Simulation summary

Compound & Space group & Case & Theory & B$_{0}$ [GPa] \\
\hline
Ta$_{4}$MoFe$_{3}$ & I4/mmm, #139 & - & MACE-MPA-0 (machine-learned potential) & 223 \\
Hf2TaMn3 & R-3m & - & MACE-MPA-0 (machine-learned potential) & 196 \\
Hf$_{3}$Co$_{2}$Pd$_{2}$Si$_{5}$ & Pmm2, #25 & - & MACE-MPA-0 (machine-learned potential) & 159 \\
CdSbSe$_{2}$Cl & C2/m, #12 & - & GGA-PBEsol & 32 \\
Mg$_{2}$Y$_{2}$Pt$_{3}$ & R$\bar{3}$m, #166 & - & PET-OMat-S (machine-learned potential) & 86 \\
Y2Ni2O7 & Fd-3m & - & GGA-PBEsol & 204 \\
MoRh$_{6}$Ga & P4/mmm, #123 & - & HSE & 277 \\
LiNi$_{2}$ & Pnma, #62 & lattice parameters set to MgNi$_{2}$ values & GGA-PBEsol & 52 \\
Ir$_{3}$PtCu$_{2}$ & P4mm, #99 & - & SevenNet-l3i5 (machine-learned potential) & 176 \\
RuGaF$_{6}$ & R$\bar{3}$, #148 & - & SevenNet-l3i5 (machine-learned potential) & 37 \\
Ba2CoCuN & P4/mmm & - & HSE & 60 \\
Ru$_{2}$PtNiAl$_{4}$ & P4mm, #99 & lattice parameters set to Ru$_{2}$CoNiAl$_{4}$ values & MACE-MPA-0 (machine-learned potential) & 256 \\
C$_{6}$H$_{28}$N$_{6}$S$_{6}$Si$_{2}$ & P$\bar{1}$, #2 & - & GGA-PBEsol & 17 \\
Nb$_{5}$Cu & P4/mmm, #123 & - & SevenNet-l3i5 (machine-learned potential) & 171 \\
LaPdPtGe2 & F222 & F222 order & MACE-MPA-0 (machine-learned potential) & 96 \\
Co$_{3}$Pd & P$\bar{6}$m2, #187 & - & PET-OMat-S (machine-learned potential) & 179 \\